We ran HSEsol on an isolated sheet of Hf$_{4}$SnPtS$_{12}$ and found that its theoretical smallest direct gap is 2.179 eV.
We ran HSE06@PBE on sodium tetrathiotantalate (Na$_{3}$TaS$_{4}$) (I$\bar{4}$3m, No. 217) and found that its theoretical smallest direct gap is 3.279 eV.
When Pb$_{2}$CaI$_{6}$ (P3m1, No. 156) (-0.75% equibiaxial strain in (0001)) is calculated with PBE+D3(BJ), the mean electron effective mass is 0.34 m_e.
We ran GGA-PBE on zinc-blende ZrC (F-43m) and found that its theoretical smallest direct gap is 0.530 eV.
We ran GGA-PBEsol on MnNF (Pmn21) (-2% uniaxial strain along [001]) and found that its net magnetic moment is 0.66 μB/atom.
When cubic perovskite KZnF3 (Pm-3m) (-2.4% uniaxial strain along [001]) is calculated with AM05, the mean electronic relative permittivity is 2.365, the long-wavelength refractive index (mean over directions) is 1.538 and the birefringence (extraordinary less ordinary index) is -0.002. In experiments on unstrained KZnF3 (Pm-3m), the refractive index is 1.53 (at 589 nm). In experiments on unstrained KZnF3 (cubic perovskite, Pm-3m), the electronic permittivity is 2.34.
When Fe3PdNi2 (C2/m) (+2% biaxial strain in the (001) plane) is calculated with GGA-PBEsol, the volume is 11.9 Å³/atom.
When Ru$_{4}$GeSi (P$\bar{6}$m2, No. 187) is calculated with r2SCAN+rVV10 (remark: doubtful: it includes the strain energy of another functional's geometry), the formation energy is -0.03 eV/atom.
When Pb$_{3}$SnRu$_{2}$O$_{9}$ (P4/mmm, No. 123) is calculated with MACE-MPA-0 (machine-learned potential), the formation energy is -1.19 eV/atom.
We ran GGA-PBE on InGaTe2 (I222) (+2% biaxial strain in the (100) plane) and found that its volume is 31.9 Å³/atom.
We ran SevenNet-0 (machine-learned potential) on Mg$_{2}$CdCaO$_{4}$ (Cm, No. 8) and found that its shear modulus (Hill average) is 26.48 GPa, its Young's modulus (Hill average) is 72.08 GPa, its Poisson's ratio (Hill average) is 0.361, its longitudinal speed of sound in a polycrystal is 5.741 km/s, its transverse speed of sound in a polycrystal is 2.677 km/s and its elastic Debye temperature is 364.8 K.
When CdCuAl$_{4}$O$_{8}$ (F$\bar{4}$3m, No. 216) (+1% equibiaxial strain in (001)) is calculated with GGA-PBE, the net magnetic moment is 0.07 μB/atom.
We ran AM05 on VCoSi (F$\bar{4}$3m, No. 216) (+3% uniaxial deformation along [001], cell otherwise fixed) and found that its energy relative to the unstrained cell is 11.93 meV/atom and its uniaxial stress, positive in tension is 9.679 GPa.
When Hf$_{2}$ZrSiO$_{8}$ (I$\bar{4}$m2, No. 119) (-1.5% equibiaxial strain in (001)) is calculated with GGA-PBEsol, the lattice constant a is 6.622 Å, the lattice constant c is 6.449 Å, the density is 7.096 g/cm³, the mean distance to the nearest neighbour is 1.833 Å, the shortest distance from O to its first shell of neighbours is 1.653 Å and the strain normal to the (001) plane is 1.046 %.
When K2PO3F (Pnma) (-1.2% uniaxial strain along [100]) is calculated with HSE06@PBE, the theoretical smallest direct gap is 6.511 eV.
When Co$_{2}$NiSi$_{6}$ (Immm, No. 71) is calculated with GGA-PBEsol, the longest distance from Ni to its first shell of neighbours is 2.330 Å.